According to DFT-r2SCAN, hexagonal Ni₂Te (space group P6₃/mmc) has a ΔEf of 0.1 eV/atom.
According to DFT-HSE06, tetragonal Sc₂RuCd₂ (space group I4/mmm) (remark: without LO-TO splitting) has a highest optical phonon frequency at Γ of 299 cm⁻¹.
At the DFT-PBEsol level, orthorhombic BeZn₃S₂Se₂ (space group Amm2) shows a static relative permittivity of 9.
According to DFT-PBEsol, rhombohedral Ba₂SrW₂O₉ (space group R-3m) (+1.12% shear deformation between [1-100] and [0001]) has a calculated bandgap of 2.7 eV.
According to DFT-r2SCAN, cubic TaMn₄Pt (space group F-43m) has a min. optical phonon freq. at Γ (imag. as negative) of 120.8 cm⁻¹.
According to DFT-HSE06, orthorhombic Ta₅W (space group Cmmm) has a N(E) within ~0.4 eV of EF of 0.862 states/eV per atom.
At the DFT-r2SCAN level, orthorhombic Pb₃O₄ (space group Pbam) (biaxial ε∥ = +0.75%, (100) plane) shows an a of 6.926 Å, a unit-cell parameter b of 10.02 Å, a c-axis length of 3.475 Å, a calculated density of 9.439 g/cm3, an average nearest-neighbour interatomic distance of 2.232 Å and a shortest bond length from O to its first coordination sphere of 2.164 Å. In the lab, unstrained Pb3O4 (minium, P42/mbc) shows a density of 9.1 g/cm³ (given as specific gravity).
According to PET-MAD-S 1.6 (machine-learned potential), In2Ga3As3Bi2 (space group R3m) has an average volume per atom of 29 Å^3/atom.